Task: estimate the DFT (r2SCAN) result for ordered HfMo0.5W0.5O5 [Pm] ((001) biaxial strain, ε∥ = +1%, ε⊥ = 0).
Answer: strain-induced change in total energy 2.776 meV/atom and mean in-plane normal stress in the tension-positive convention 3.824 GPa

Q: What does DFT (r2SCAN) give for vanadium monoselenide [P6_3/mmc] ((10-10) in-plane biaxial strain of -1.2%) (remark: not the ground state; doubtful)?
A: The strain-induced change in total energy is 2.560 meV/atom.

Task: estimate the PET-OMAD-S (machine-learned potential) result for Hf7AlC2N2 [Pmm2] (+1.5% biaxial strain in the (001) plane).
Answer: strain-induced change in total energy 8.270 meV/atom and mean in-plane normal stress in the tension-positive convention 5.681 GPa

Task: estimate the rev-vdW-DF2 result for TiS3 [P21/m] (+1.8% shear strain between [100] and [010]).
Answer: strain-induced change in total energy 0.568 meV/atom and shearing stress 0.556 GPa

Task: estimate the EAM (force field) result for Co2PtNi [Amm2] ((100) biaxial strain, ε∥ = -4.5%, ε⊥ = 0).
Answer: strain-induced change in total energy 78.94 meV/atom and mean in-plane normal stress in the tension-positive convention -27.43 GPa

Q: What does DFT (PBEsol) give for ordered Cd0.5Mg0.5Se [P3m1] ([11-20], [1-100] shear strain component = +3.6%)?
A: The strain-induced change in total energy is 1.552 meV/atom and the shearing stress is 0.506 GPa.

Q: What does MACE-MPA-0 (machine-learned potential) give for Co9AgCu2 [P-1] ((001) in-plane biaxial strain of -1%)?
A: The strain-induced change in total energy is 1.886 meV/atom and the mean in-plane normal stress in the tension-positive convention is -2.603 GPa.

Q: What does CHGNet 0.3.0 (machine-learned potential) give for Cu4ScInAl2S4Se4 [C2] ((100) in-plane biaxial strain of -1%)?
A: The strain-induced change in total energy is 0.531 meV/atom and the mean in-plane normal stress in the tension-positive convention is -0.380 GPa.

Task: estimate the SevenNet-0 (machine-learned potential) result for ordered Hf0.5Zr0.5Ga [C2] ((100) in-plane biaxial strain of -4.5%).
Answer: strain-induced change in total energy 42.05 meV/atom and mean in-plane normal stress in the tension-positive convention -8.444 GPa

Task: estimate the PET-OMat-S (machine-learned potential) result for chalcopyrite cadmium germanium arsenide ((110) in-plane biaxial strain of -0.75%).
Answer: strain-induced change in total energy 0.879 meV/atom and mean in-plane normal stress in the tension-positive convention -0.727 GPa

Task: estimate the HSE06+D3(BJ) result for Si2C3 [Imma] (+1.6% biaxial strain in the (010) plane).
Answer: strain-induced change in total energy 11.44 meV/atom and mean in-plane normal stress in the tension-positive convention 10.71 GPa

Q: What does PET-MAD-S 1.6 (machine-learned potential) give for In3S4 [Cmmm] (uniaxial strain ε = -2% along [010])?
A: The strain-induced change in total energy is 3.196 meV/atom and the uniaxial stress (tension positive) is -2.312 GPa.

Task: estimate the DFT (r2SCAN) result for Li2MgSiS4 [I-4] ((001) in-plane biaxial strain of +2%).
Answer: strain-induced change in total energy 1.975 meV/atom and mean in-plane normal stress in the tension-positive convention 0.781 GPa

Q: What does DFT (PBEsol) give for barium zincate [P3_121] ((10-10) biaxial strain, ε∥ = -2.4%, ε⊥ = 0)?
A: The strain-induced change in total energy is 13.41 meV/atom and the mean in-plane normal stress in the tension-positive convention is -5.446 GPa.

Task: estimate the PBEsol+D3(BJ) result for CsRbH2 [P4/mmm] (+1.2% biaxial strain in the (110) plane).
Answer: strain-induced change in total energy 0.827 meV/atom and mean in-plane normal stress in the tension-positive convention 0.458 GPa

Q: What does GFN1-xTB (tight binding) give for NiCu6 [C2/m] (uniaxial strain ε = -1.5% along [010])?
A: The strain-induced change in total energy is 0.470 meV/atom and the uniaxial stress (tension positive) is -0.922 GPa.

Q: What does SevenNet-l3i5+D3(BJ) (machine-learned potential) give for Ti3Si4C7 [R3m] ((0001) in-plane biaxial strain of +2.4%)?
A: The strain-induced change in total energy is 13.36 meV/atom and the mean in-plane normal stress in the tension-positive convention is 7.684 GPa.

Q: What does DFT (PBEsol) give for ordered Sr2CaSn0.5Ge0.5Se4 [C2/m] ([001], [010] shear strain component = +1.2%)?
A: The strain-induced change in total energy is 0.637 meV/atom and the shearing stress is 0.621 GPa.

Task: estimate the DFT (r2SCAN) result for Sn4S6SeTe [R3m] (+1.8% shear strain between [11-20] and [0001]).
Answer: strain-induced change in total energy 0.676 meV/atom and shearing stress 0.460 GPa

Task: estimate the SevenNet-0 (machine-learned potential) result for ordered In0.75Ga0.25P0.25As0.75 [Cm] ((001) biaxial strain, ε∥ = +2%, ε⊥ = 0).
Answer: strain-induced change in total energy 7.139 meV/atom and mean in-plane normal stress in the tension-positive convention 1.993 GPa

Task: estimate the PET-OMat-S (machine-learned potential) result for AgIn5 [Cmmm] ((100) in-plane biaxial strain of -1.6%) (remark: doubtful: it relaxed to a cell whose proportions differ from the given one's by over 8%).
Answer: strain-induced change in total energy 0.617 meV/atom and mean in-plane normal stress in the tension-positive convention -0.033 GPa

Q: What does PET-MAD-S 1.6 (machine-learned potential) give for ordered Sn0.4375Ge0.4375Si0.125 [P3m1] ((10-10) in-plane biaxial strain of -2%)?
A: The strain-induced change in total energy is 7.162 meV/atom and the mean in-plane normal stress in the tension-positive convention is -2.176 GPa.

Task: estimate the GFN1-xTB (tight binding) result for Bi8Te3 [R-3m] (-3% uniaxial strain along [0001]).
Answer: strain-induced change in total energy 3.097 meV/atom and uniaxial stress (tension positive) -0.993 GPa

Task: estimate the PET-MAD-S 1.6 (machine-learned potential) result for ordered Na0.25Li0.75AuBr2 [R-3m] ((0001) biaxial strain, ε∥ = +2.4%, ε⊥ = 0).
Answer: strain-induced change in total energy 2.671 meV/atom and mean in-plane normal stress in the tension-positive convention 0.606 GPa